Simulation summary

## gas-phase electron–CClBr3 collision process yielding the CClBr2⁺ fragment ion, a neutral Br atom and 2 free electrons
B2GP-PLYP-D3(BJ)//ωB97X-D3(BJ) results
remark: this method's mean absolute error is over its lab check's limit
0 K thermochemical limit for the reaction: 10.05 eV

## the reaction SiH3OC(CH3)(CHC(CH3)(O))* → SiH2OC(CH3)(CHC(CH3)(O))* + H* on Sc/Si-terminated ScSi(010) (axes c < a < b)
r2SCAN+rVV10//rev-vdW-DF2 results
remark: the same calculation in rev-vdW-DF2 missed its lab check; it probably has a faster way to split
transition-state level on the energy profile, with the gas-phase reactant as zero: -3.10 eV

## ruthenium in P63/mmc, Pb substituting for Ru at the I1 intrinsic stacking fault on (0001)
r2SCAN results
remark: not checked against measurements; the reference site may not be converged
E_seg at the site nearest the fault plane, negative for binding: -0.700 eV

## an isolated pair of neutral Ge and Sn atoms, lowest electronic state found, spin-unrestricted
scalar-relativistic r2SCAN results
⟨S**2⟩ at r = 1.3 Å: 0.00
⟨S**2⟩ at r = 1.4 Å: 0.00
⟨S**2⟩ at r = 1.5 Å: 0.00
⟨S**2⟩ at r = 1.6 Å: 0.00
⟨S**2⟩ at r = 1.8 Å: 0.00
⟨S**2⟩ at r = 2 Å: 2.01

## Sb in place of one Ni atom in the top plane of the Ni-terminated δ-Ni2Si(100) surface, axes b < a < c
BEEF-vdW on rescaled rev-vdW-DF2 geometries results
remark: the same calculation in rev-vdW-DF2 missed its lab check on pure metals; the clean slab may be magnetic
Sb_Ni defect formation energy with chemical potentials from gas-phase SbH3 minus 3/2 H2 for Sb and the ferromagnetic elemental solid for Ni: -1.76 eV

## β-Si3N4(0001) with 6.0 NH2/nm² and 6.0 NH/nm², band of the symmetric N-H stretch of weakly hydrogen-bonded NH2 bonded to Si (one mode per cell) at the reacting site after the step N-H* + SiMe2(NMe2)2 → N-SiMe2(NMe2)* + HNMe2, A_cell = 1.5 nm²
rev-vdW-DF2 results
remark: the product may have lower forms
mean bond distance of the stretching bonds: 1.023 Å

## splitting of surface-bound CHNH into surface-bound CNH and one hydrogen adatom on the nickel/silicon-terminated (010) face of NiSi (b the shortest axis, c the longest)
harmonic transition-state theory on optB88-vdW//rev-vdW-DF2 results
remark: the same calculation in rev-vdW-DF2 missed its lab check on barriers
200 °C forward rate constant, log10(k/s⁻¹): -0.1
300 °C forward rate constant, log10(k/s⁻¹): 2.2
400 °C forward rate constant, log10(k/s⁻¹): 3.8
lg(k_rev/s⁻¹) at 300 °C, site-normalised, unit coverages: 6.5

## gas-phase reaction ZnMe2(PH3) → ZnMe2 + PH3
ωB97M-V//PBE0-D3(BJ) results
remark: not checked against measurements; a ligand is only loosely held
BDE_298: 6.4 kJ mol⁻¹
G(products) − G(reactants) at 298 K and 1 bar: -21 kJ mol⁻¹
G(products) − G(reactants) at 500 K and 1 bar: -43 kJ mol⁻¹
G(products) − G(reactants) at 700 K and 1 bar: -65 kJ mol⁻¹

## gas-phase dissociative electron attachment e⁻ + Zn(OH)(hfac) → Zn(OH)⁻ + hfac, hfac: hexafluoroacetylacetonato
ωB97M-V//ωB97X-D3(BJ) results
remark: not checked against measurements
0 K thermochemical limit for the reaction: 2.70 eV

## GaEt3 adsorbed on bare amorphous InGaZnO4, coverage 0.86 per nm², reacted: split into GaC4H10 (on O) and C2H5 (on Ga), 1 Ga-C bond opened
r2SCAN+rVV10 results
remark: not checked against measurements; one small patch, and a learned potential made the glass; other products may be lower
reactive chemisorption energy, gas-phase reference (negative = exothermic): -2.92 eV

## ferroelectric orthorhombic (Pca2_1) HfO2(001) sandwiched between short-circuited Ni-terminated NiSi2(001) electrodes, 8 cation planes thick, fluorite-type NiSi2 strained to fit the film, abrupt single-domain model, polarization counted from cubic fluorite, at the interface that the polarization points toward
r2SCAN+rVV10 results
remark: not checked against measurements; the electrode is strained by up to 6.7%
density of atomic contacts across the interface between film-side O and electrode-side Ni: 7.6 per nm²
d_min(O_film–Ni_electrode): 1.93 Å
mean separation of film O and electrode Ni atoms in contact across the interface: 1.93 Å
density of atomic contacts across the interface between film-side Hf and electrode-side Ni: 30.6 per nm²
d_min(Hf_film–Ni_electrode): 2.94 Å
mean separation of film Hf and electrode Ni atoms in contact across the interface: 3.15 Å

## disordered RuO2 on Ru(0001) with an OH density of 3.8 nm⁻² (ruthenium native-oxide model), reaction O-H* + Ru(tmm)(CO)3 → O-Ru(CO)3(tmm·H)* (Ru(tmm)(CO)3 = tricarbonyl(trimethylenemethane)ruthenium) at a full inhibitor layer of (dimethylamino)trimethylsilane (bound by SiMe3(NMe2) + H* → SiC3H9* + C2H7N; 2.5 per nm²), 1.57 nm² periodic slab, gas held at 10 Pa
transition-state theory on rev-vdW-DF2//r2SCAN+rVV10 results
remark: not checked against measurements; a surface atom is drawn up, over an unknown barrier; from a constrained structure, not a true saddle; its electronic state is in doubt; one patch of a glass that a learned potential made; the product can fall back, so it assumes a further step that takes 1 s; the true top may be higher; with estimated vibrations
log10(r_net / s⁻¹) per site at 150 °C, competing reactions neglected: -26.8
log10(r_net / s⁻¹) per site at 250 °C, competing reactions neglected: -24.4
log10(r_net / s⁻¹) per site at 350 °C, competing reactions neglected: -22.8

## gaseous HfEtCl, name: chloro(ethyl)hafnium
CCSD(T)//ωB97X-D3(BJ) results
remark: not checked against measurements; spin-contaminated
anion vertical electron detachment energy (VEDE): 0.94 eV

## amorphous In-Ga-O with In:Ga = 1:5, O atom (neighbours Ga at 1.91 Å (which has 4 O), Ga at 1.92 Å (4 O), In at 2.12 Å (5 O); 1.93 Å from the defect) at an O vacancy (charge +1; the missing O was bonded to 1 In and 2 Ga; nearest metals Ga at 1.6 Å, Ga at 1.7 Å, In at 2.6 Å, Ga at 3.3 Å and In at 3.7 Å)
r2SCAN results
remark: a learned potential made the glass; this form is never the stable one in HSE06
atomic s spin population ρ_s in the PAW sphere: 0.009 electrons
p spin population ρ_p inside the atom's PAW sphere: 0.045 electrons

## Si–O bond-breaking reaction of Si(OH)3-OZr(OH)3 (a molecular model of zirconium silicate) with HF and H3O⁺ acting together in water, associative mechanism, 3 additional explicit waters, preformed etchant complex at 1 mol/L
r2SCAN-D4/SMD//B3LYP-D4 results
remark: this method missed its lab check; includes the metal's uptake of water; the metal may hold too few waters; forms with a further bridge, which can be much lower, were left out
G(reactant complex) − G(separated reactants) at 25 °C: -78.4 kJ mol⁻¹
G_rel of the 1st TS (forming Si–F bond, 25 °C, zero at separated reactants): -37.2 kJ mol⁻¹
ΔG(INT1, adduct) at 25 °C relative to separated reactants: -47.0 kJ mol⁻¹
ΔG‡ of TS2 (3 H transfers) measured from the separated reactants at 25 °C: -36.0 kJ mol⁻¹
Gibbs free energy change from the separated reactants to the second intermediate, an adduct, at 25 °C: -56.5 kJ mol⁻¹
ΔG‡ for Si-O bond cleavage via TS3 measured from the separated reactants at 25 °C: -33.5 kJ mol⁻¹

## polar o-phase of HfO2 (Pca2₁), (101)-oriented layer strained biaxially by 0%, whole-crystal polarization flip in which oxygen goes through the planes of metal atoms, by way of Pbcm
r2SCAN+rVV10 results
remark: this method missed its lab check; real films switch at far lower fields
forward-switching intrinsic E_c, from the steepest gradient of the energy–polarization path: 17.8 MV/cm
backward intrinsic coercive field (maximum-slope estimate from the switching path): 17.9 MV/cm